First-principles data

[harmonic transition-state theory on rev-vdW-DF2] bond-breaking step N2H4* → NH2NH* + H* on oxygen-precovered molybdenum (110), 10.7 O nm⁻², 1.12 nm² cell (remark: this method missed its lab check on clean surfaces' barriers; the layer rearranges into a lower form than its reference; the layer has a lower arrangement that the search missed; the barrier may be too high, as the path starts above the reactants' lowest state): log10 of the reverse rate constant in s⁻¹ at 300 °C, per site at unit coverages = -2.7